Calculated properties

Calculations on lonsdaleite (C) (P63/mmc) with PBE0+D4 yield a calculated widest DOS gap near the Fermi level EF of 5.135 eV and a calculated E_LUMO − E_HOMO of 5.135 eV. Experiment gives C (diamond) a band gap of 5.47 eV (near room temperature).